With r2SCAN+rVV10//rev-vdW-DF2, we obtain for H2O adsorbed on Ru(10-15) precovered with 1.8 acac per nm² (1.69 nm² cell, acac: acetylacetonate) (remark: the same calculation in rev-vdW-DF2 missed its lab check on clean surfaces; the clean surface's cell may differ in width) an E_ads − E_ads(clean surface), positive if weaker of -0.36 eV.
Calculations on Ge–Ge bond scission by HF2⁻ in water for the germanium model cluster GeHF2–GeH3 (1 M etchant, 3 more waters treated explicitly, associative channel) with LC-ωPBE-D3(BJ)/SMD//B3LYP-D4 (remark: this method missed its lab check) yield a Gibbs free energy of the reactant complex relative to the separated reactants at 25 °C of 27.3 kJ/mol, a G_rel of the 1st intermediate (adduct, T = 25 °C, referenced to separated reactants) of 17.9 kJ/mol, a relative Gibbs energy of the adduct INT2 (25 °C, separated reactants as zero) of 66.1 kJ/mol, a Gibbs energy of the third transition state relative to the separated reactants (Ge-Ge breaks, 25 °C) of 154.2 kJ/mol, a Gibbs free energy of intermediate 3 (bond cleaved, new group on the central atom) relative to the separated reactants at 25 °C of 125.2 kJ/mol and a ΔG‡ of TS4 measured from the separated reactants at 25 °C (step with 2 H transfers) of 132.2 kJ/mol.
Calculations on an O atom (bonded to 1 Ga and 2 Zn; 3.22 Å from the defect) at interstitial H (charge +1; as a hydroxyl; nearest metals Zn at 2.4 Å, Ga at 2.5 Å, In at 2.8 Å, In at 2.9 Å and Zn at 2.9 Å) in a-InGaZnO4 with HSE06 on r2SCAN geometries (remark: such values missed their lab check; a learned potential made the glass; includes a lasting rearrangement of the glass) yield a C_Q(¹⁷O) of 6.58 MHz.
Calculations on the reaction H* + H* → H2(g) (recombinative desorption) at an adatom and the nearest rest atom (N-H and In-H) on 2×2-reconstructed InN(0001) surface with N adatoms and H coverage (1.30 nm² supercell) with r2SCAN+rVV10 (remark: a structure isn't fully relaxed) yield a zero-point vibrational contribution to the energy of reaction to the separated products of -0.19 eV.
With ωB97M-V/SMD//B3LYP-D4 with no outer waters, we obtain for [Al(NO2)(H2O)5]2+ (solvent: water) (octahedral, singlet, ligand bound by 1 O; ligand, in any protonation state: nitrite) an Al–O(ligand) WBI of 0.43, a smallest WBI between Al and a coordinated water molecule of 0.36 and a max Wiberg BO for Al–aqua bonds of 0.37.
Calculations on the gas-phase dissociation Mo(Me-amd) → Mo + Me-amd (Me-amd: N,N'-dimethylacetamidinato) with r2SCAN-D4//ωB97X-D3(BJ) (remark: not checked against measurements) yield a 0 K bond dissociation energy of 2.48 eV.
Calculations on the reaction N(CH3)2* → CH3NCH2* + H* on Si-terminated MnP-type RhSi(011) (axes b < a < c) with r2SCAN+rVV10//rev-vdW-DF2 (remark: the same calculation in rev-vdW-DF2 missed its lab check) yield an activation energy from the adsorbed reactant of 0.86 eV.
Calculations on the etch step H2O2(g) → H2O (near the surface, with no covalent bond to it) + O (on its neighbour Si and the site's own Si), with the surface's Si-Si (the named bond) parted (the first reaction of H2O2 near the Si-Si back bond of (*Si)2SiF2; once the site has reacted with 1 HF) on H-terminated Si(100)-(2×1), one H per dimer atom (1.18 nm² supercell) with HSE06-D3(BJ)//r2SCAN+rVV10 with a ωB97M-V cluster correction (remark: not checked against measurements) yield an initial-state adsorption energy E_ads (negative values indicate binding) of -0.30 eV and a reaction energy referenced to the separated reactants of -5.73 eV.
With harmonic transition-state theory on r2SCAN+rVV10//rev-vdW-DF2, we obtain for SiH2Cl2(a) → SiHCl2(a) + H(a) on the Si-terminated (111) face of NiSi2 (remark: the same calculation in rev-vdW-DF2 missed its lab check on barriers) a log10(k_f/s⁻¹) at 200 °C of 6.8, a log10(k_f/s⁻¹) at 300 °C of 7.7, a log10(k_f/s⁻¹) at 400 °C of 8.4, a 300 °C reverse rate constant per site at unit coverages, log10(k/s⁻¹) of 0.0 and a log10 of the probability of reaction per surface impingement from the gas at 300 °C of -5.1.
Calculations on the gas-phase reaction WO2I → WO2 + I with PBE0-D3(BJ) (remark: not checked against measurements) yield a heat of reaction, ΔH, at 298 K of 336.7 kJ/mol and an entropy change of the reaction at 298 K and 1 bar of 107 J/(mol K).
Calculations on an O atom (in C10H14IrO4; bonded to C and Ir; one of 4 alike) of the adsorbed product of the step N-H* + Ir(acac)3 → N-Ir(acac)2* + Hacac on β-Si3N4 (0001) with surface densities of 6.0 nm⁻² for NH2 and 6.0 nm⁻² for NH (0.67 nm⁻² coverage) with PBEsol ΔSCF on r2SCAN+rVV10 geometries (remark: not checked against measurements; the product may have lower forms; less sure, as electrons probably drifted into a level that the hole pulls down) yield a core-level O 1s binding-energy shift (relative to O bonded to C and Ir in gaseous Ir(acac)3) of -0.99 eV.
With r2SCAN+rVV10, we obtain for wurtzite AlN doped with 8.33% Sc on the cation sites ((0001) film, ε_xx = ε_yy = -1%, single SQS cell (Al44Sc4N48)) (remark: this method missed its lab check) an ε_xx^∞ (x ⊥ c) of 4.37 and a high-frequency dielectric constant parallel to the c axis of 4.59.
Calculations on wurtzite Al0.75Sc0.25N with Y on 16.7% of the cation sites ((0001) film at -1% biaxial strain, one quasi-random Al28Sc12Y8N48 cell, lowest unconstrained path found for polarization reversal in 48 formula units) with GGA-PBEsol (remark: not checked against measurements) yield a ferroelectric switching barrier of 52.9 meV per formula unit.
With PBEsol on HSE06 geometries, we obtain for interstitial Li in alpha-quartz SiO2 (space group P3221) (charge 0, spin 1/2, about C1 symmetry, nucleus: O with 2 Si at 1.60 to 1.76 Å and 1 Li at 1.82 Å, 1.76 Å from the atom with the most spin) (remark: this charge is never the stable one; its structure isn't quite that of the measured centre) a Fermi contact hyperfine coupling a_iso of ¹⁷O of -171 MHz, a uniaxial hyperfine constant b of the oxygen-17 nucleus (A∥ = a + 2b) of -12.7 MHz, a nuclear quadrupole coupling constant of ¹⁷O of -4.32 MHz and an integrated spin magnetization in the atom's Voronoi volume of 0.117 electrons.
Calculations on B_i in AlN with G0W0 from r2SCAN + r2SCAN relaxation energies (remark: a lower state may be missing; a charge may not be stable; an unsure finite-size correction; the host's gap may be too narrow; not converged with the cell's size; not checked against measurements) yield a (−2/−3) CTL above the VBM of 5.78 eV.
With r2SCAN-D4/SMD//B3LYP-D4 with no outer waters, we obtain for the aqueous equilibrium [Pt(H2O)4]²⁺ + C3H3N2⁻ ⇌ [Pt(C3H4N2)(OH)(H2O)2]⁺ + H2O (ligand, in any protonation state: pyrazole) (remark: the same calculation in ωB97M-V/SMD missed its lab check; the method's mean absolute error on like measurements is 8.8 log units) a log10 of the complex formation constant at 25 °C of 36.8.